cubic yttria (No. 206), Hf dopant on an Y site (Hf_Y), on the Y site with 6 O neighbours at a mean 2.28 Å, net spin 0 μB at charge +1 and 1 μB at charge 0, in a metastable form at charge +1
functional: DD-r2SCAN + one-dimensional multiphonon theory with HSE06 coupling
remark: from an extrapolated curve; near or past the s-wave limit, so it only shows fast capture; such values missed their lab check badly, and real capture can be far faster
direct multiphonon capture cross-section at 300 K (electron capture at charge +1): 4e-13 cm²

zinc-blende gallium(III) arsenide, vacancy–Ga complex (V_As–Ga_As), net spin 1 μB at charge -2 and 0 μB at charge -3, in a metastable form at charge -2
functional: HSE06 + one-dimensional multiphonon theory
remark: one charge is never the lowest (negative U); the same atoms are lower as another defect; such values missed their lab check badly, and real capture can be far faster
direct multiphonon capture cross-section at 300 K (electron capture at charge -2): 5e-19 cm²
direct multiphonon capture cross-section at 150 K (electron capture at charge -2): 1.5e-19 cm²
direct multiphonon capture cross-section at 450 K (electron capture at charge -2): 7.4e-19 cm²
direct multiphonon capture coefficient at 300 K (electron capture at charge -2): 2.4e-11 cm³/s
activation energy of the capture cross-section near 300 K (electron capture at charge -2): 0.03 eV

magnesia (No. 225), Os dopant on a Mg site (Os_Mg), net spin 2 μB at charge +2 and 1 μB at charge +1
functional: r2SCAN + one-dimensional multiphonon theory with HSE06 coupling
remark: other routes probably dominate; such values missed their lab check badly, and real capture can be far faster
direct multiphonon capture cross-section at 300 K (hole capture at charge +1): 1.9e-24 cm²

anatase titania, Ni dopant on a Ti site (Ni_Ti), net spin 1 μB at charge -1 and 2 μB at charge -2
functional: DD-r2SCAN + one-dimensional multiphonon theory with HSE06 coupling
remark: the host also self-traps holes; from an extrapolated curve; other routes probably dominate; such values missed their lab check badly, and real capture can be far faster
direct multiphonon capture cross-section at 300 K (hole capture at charge -2): 2.1e-17 cm²

monoclinic zirconium dioxide (No. 14), C interstitial (C_i), net spin 0 μB at charge +4 and 1 μB at charge +3, in a metastable form at charge +3
functional: DD-r2SCAN + one-dimensional multiphonon theory with HSE06 coupling
remark: one charge is never the lowest (negative U); the host also self-traps holes; the repulsion is overstated; such values missed their lab check badly, and real capture can be far faster
direct multiphonon capture cross-section at 300 K (hole capture at charge +3): 6.2e-24 cm²

wurtzite gallium(III) nitride (No. 186), H–In complex (H_i–In_Ga), net spin 1 μB at charge 0 and 0 μB at charge -1, in a metastable form at charge 0
functional: HISS + one-dimensional multiphonon theory with HSE06 coupling
remark: one charge is never the lowest (negative U); the pair isn't bound at some charges; such values missed their lab check badly, and real capture can be far faster
direct multiphonon capture cross-section at 300 K (electron capture at charge 0): 6.7e-15 cm²

monoclinic hafnia (No. 14), F–Ca complex (F_i–Ca_Hf), net spin 1 μB at charge -2 and 0 μB at charge -3, in a metastable form at charge -2
functional: HISS + one-dimensional multiphonon theory with HSE06 coupling
remark: one charge is never the lowest (negative U); the host also self-traps holes; from an extrapolated curve; near or past the s-wave limit, so it only shows fast capture; such values missed their lab check badly, and real capture can be far faster
direct multiphonon capture cross-section at 300 K (hole capture at charge -3): 3.3e-14 cm²

HZO (No. 7), vacancy–Sc complex (V_O–Sc_Hf), on the O site with 2 Hf + 1 Zr neighbours at a mean 2.11 Å, net spin 1 μB at charge -2 and 0 μB at charge -3, in a metastable form at charge -2
functional: DD-r2SCAN + one-dimensional multiphonon theory with HSE06 coupling
remark: the pair isn't bound at some charges; depends on where the coupling is taken; such values missed their lab check badly, and real capture can be far faster
direct multiphonon capture cross-section at 300 K (electron capture at charge -2): 1.1e-16 cm²

IGZO (No. 10), oxygen–gallium divacancy (V_O–V_Ga), with its cations ordered, on the O site with 2 Ga + 2 Zn neighbours at a mean 1.99 Å, net spin 1 μB at charge +2 and 2 μB at charge +1, in a metastable form at charge +2
functional: HSE06 + one-dimensional multiphonon theory
remark: may be a broken-symmetry spin state; one charge is never the lowest (negative U); the carrier's state changes on the way, so the curve is extrapolated; from an extrapolated curve; other routes probably dominate; such values missed their lab check badly, and real capture can be far faster
direct multiphonon capture cross-section at 300 K (electron capture at charge +2): 2.1e-22 cm²
direct multiphonon capture cross-section at 150 K (electron capture at charge +2): 5.1e-24 cm²
direct multiphonon capture cross-section at 450 K (electron capture at charge +2): 6.7e-21 cm²
direct multiphonon capture coefficient at 300 K (electron capture at charge +2): 5e-15 cm³/s
activation energy of the capture cross-section near 300 K (electron capture at charge +2): 0.20 eV

c-silicon, Bi–Au complex (Bi_Si–Au_Si), net spin 0 μB at charge 0 and 1 μB at charge -1
functional: HSE06 + one-dimensional multiphonon theory
remark: the spin is unsure; other routes probably dominate; such values missed their lab check badly, and real capture can be far faster
direct multiphonon capture cross-section at 300 K (electron capture at charge 0): 1.6e-18 cm²
direct multiphonon capture cross-section at 150 K (electron capture at charge 0): 1.9e-20 cm²
direct multiphonon capture cross-section at 450 K (electron capture at charge 0): 1.4e-17 cm²
direct multiphonon capture coefficient at 300 K (electron capture at charge 0): 3.3e-11 cm³/s
activation energy of the capture cross-section near 300 K (electron capture at charge 0): 0.15 eV

4H-SiC (P63mc), Fe on Si's site, on the hexagonal site of Si, net spin 3 μB at charge +1 and 4 μB at charge 0
functional: HISS + one-dimensional multiphonon theory with HSE06 coupling
remark: the spin is unsure; from an extrapolated curve; such values missed their lab check badly, and real capture can be far faster
direct multiphonon capture cross-section at 300 K (hole capture at charge 0): 8.8e-15 cm²

2H-aluminum nitride, H–Ca complex (H_i–Ca_Al), net spin 1 μB at charge -1 and 0 μB at charge -2
functional: r2SCAN + one-dimensional multiphonon theory with HSE06 coupling
remark: one charge is never the lowest (negative U); the pair isn't bound at some charges; from an extrapolated curve; other routes probably dominate; depends on where the coupling is taken; such values missed their lab check badly, and real capture can be far faster
direct multiphonon capture cross-section at 300 K (hole capture at charge -2): 9.1e-19 cm²

α-aluminum oxide, vacancy–C complex (V_O–C_Al), net spin 1 μB at charge +2 and 0 μB at charge +1
functional: DD-r2SCAN + one-dimensional multiphonon theory with HSE06 coupling
remark: one charge is never the lowest (negative U); a lower electronic state was found; one vibration describes it poorly; other routes probably dominate; depends on where the coupling is taken; such values missed their lab check badly, and real capture can be far faster
direct multiphonon capture cross-section at 300 K (electron capture at charge +2): 3.7e-24 cm²

tetragonal rutile stannic oxide, In dopant on a Sn site (In_Sn), net spin 2 μB at charge +1 and 1 μB at charge 0
functional: DD-r2SCAN + one-dimensional multiphonon theory with HSE06 coupling
remark: from an extrapolated curve; such values missed their lab check badly, and real capture can be far faster
direct multiphonon capture cross-section at 300 K (hole capture at charge 0): 8.5e-15 cm²

β-silicon nitride, O–Hf complex (O_i–Hf_Si), net spin 0 μB at charge 0 and 1 μB at charge -1
functional: DD-r2SCAN + one-dimensional multiphonon theory with HSE06 coupling
remark: a lower electronic state was found; one charge is never the lowest (negative U); the carrier changes its orbital on the way; one vibration describes it poorly; from an extrapolated curve; other routes probably dominate; such values missed their lab check badly, and real capture can be far faster
direct multiphonon capture cross-section at 300 K (electron capture at charge 0): 8.2e-17 cm²

β-gallium(III) oxide (No. 12), H–vacancy complex (H_i–V_Ga), on the Ga site with 4 O neighbours at a mean 1.84 Å, net spin 1 μB at charge +1 and 2 μB at charge 0, in a metastable form at charge +1
functional: r2SCAN + one-dimensional multiphonon theory with HSE06 coupling
remark: may be a broken-symmetry spin state; one charge is never the lowest (negative U); the spin is unsure; the host also self-traps holes; from an extrapolated curve; other routes probably dominate; such values missed their lab check badly, and real capture can be far faster
direct multiphonon capture cross-section at 300 K (hole capture at charge 0): 4.2e-20 cm²

cubic boron nitride, B monovacancy (V_B), net spin 2 μB at charge +1 and 3 μB at charge 0, in a metastable form at charge +1
functional: HSE06 + one-dimensional multiphonon theory
remark: may be a broken-symmetry spin state; such values missed their lab check badly, and real capture can be far faster
direct multiphonon capture cross-section at 300 K (hole capture at charge 0): 2.4e-15 cm²
direct multiphonon capture cross-section at 150 K (hole capture at charge 0): 3.4e-15 cm²
direct multiphonon capture cross-section at 450 K (hole capture at charge 0): 1.9e-15 cm²
direct multiphonon capture coefficient at 300 K (hole capture at charge 0): 2.7e-08 cm³/s
activation energy of the capture cross-section near 300 K (hole capture at charge 0): -0.01 eV

hexagonal lanthana, F dopant on an O site (F_O), on the O site with 6 La neighbours at a mean 2.73 Å, net spin 1 μB at charge 0 and 0 μB at charge -1, in a metastable form at charge -1
functional: r2SCAN + one-dimensional multiphonon theory with HSE06 coupling
remark: one charge would lose its carrier to a band; such values missed their lab check badly, and real capture can be far faster
direct multiphonon capture cross-section at 300 K (electron capture at charge 0): 1.6e-16 cm²

CuAu-I ordered InGaAs2 (No. 115), Ag dopant on a Ga site (Ag_Ga), net spin 0 μB at charge 0 and 1 μB at charge -1
functional: r2SCAN + one-dimensional multiphonon theory with HSE06 coupling
remark: the spin is unsure; other routes probably dominate; such values missed their lab check badly, and real capture can be far faster
direct multiphonon capture cross-section at 300 K (electron capture at charge 0): 2.5e-21 cm²

bixbyite indium(III) oxide (No. 206), As dopant on an O site (As_O), net spin 0 μB at charge +3 and 1 μB at charge +2, in a metastable form at charge +3
functional: HISS + one-dimensional multiphonon theory with HSE06 coupling
remark: it has rearranged away from the named sites; a lower electronic state was found; one charge is never the lowest (negative U); one vibration describes it poorly; from an extrapolated curve; other routes probably dominate; such values missed their lab check badly, and real capture can be far faster
direct multiphonon capture cross-section at 300 K (electron capture at charge +3): 3.4e-20 cm²

calcium fluoride (No. 225), F self-interstitial (F_i), net spin 1 μB at charge 0 and 0 μB at charge -1
functional: DD-r2SCAN + one-dimensional multiphonon theory with HSE06 coupling
remark: from an extrapolated curve; such values missed their lab check badly, and real capture can be far faster
direct multiphonon capture cross-section at 300 K (hole capture at charge -1): 2.6e-18 cm²

alpha-germanium, In–vacancy pair (V_Ge–In_Ge), net spin 1 μB at charge -2 and 0 μB at charge -3
functional: DD-r2SCAN + one-dimensional multiphonon theory with HSE06 coupling
remark: it has rearranged away from the named sites; depends on the cell's size; other routes probably dominate; such values missed their lab check badly, and real capture can be far faster
direct multiphonon capture cross-section at 300 K (electron capture at charge -2): 5.3e-21 cm²

cubic cadmium telluride, Os dopant on a Cd site (Os_Cd), net spin 2 μB at charge 0 and 3 μB at charge -1
functional: r2SCAN + one-dimensional multiphonon theory with HSE06 coupling
remark: the spin is unsure; such values missed their lab check badly, and real capture can be far faster
direct multiphonon capture cross-section at 300 K (electron capture at charge 0): 7.2e-17 cm²